IrLa2Ge3 [Fmmm, No. 69] | r²SCAN | theoretical band gap: 0.00 eV
AcCa2TlSe4 [P2/m, No. 10] | HSE06 | theoretical band gap: 1.25 eV
Mg2Au6Sn [C2/m] | HSE06 | theoretical band gap: 0.00 eV
PdK2H4 [I4/mmm, No. 139] | r²SCAN | theoretical band gap: 3.04 eV
SnPuLiCl6 [P-31c, No. 163] | HSE06 | theoretical band gap: 3.30 eV
AgYBaSe2S [Cmcm, No. 63] | HSE06 | theoretical band gap: 2.16 eV
SrSiB2O6 [R-3, No. 148] | r²SCAN | theoretical band gap: 6.38 eV
RhSrF6 [R-3, No. 148] | r²SCAN | theoretical band gap: 0.37 eV